First-principles data

| compound | system | method | remark | shortest Cl–Ru separation, defect charge -1 [angstrom] | off-center displacement of Cl (charge state -1) [angstrom] |
|---|---|---|---|---|---|
| B20 RuSi | Cl_{Si} | HSE06 | this charge state isn't settled | 2.23 | 0.28 |